Simulation summary

[r2SCAN meta-GGA] Lu2ZrO5, (001) film, about 11 Å thick (on the ordered crystal's own axes), with Sc for the outermost Lu: ionization energy = 5.34 eV
[HSE06 hybrid DFT] (010)-oriented orthorhombic Co2NbScSb2 surface (Pmn21), 8.4 Å film: ionization energy = 4.49 eV